{"formula": "lithium gold oxide LiAuO", "sg": "#67", "case": "Vac_Li (q = 0) center, supercell size: 24 atoms", "xc": "DFT-PBEsol", "remark": "doubtful", "total magnetic moment per cell [μ_B]": 0.256, "largest atomic spin magnetic moment [μ_B]": 0.043}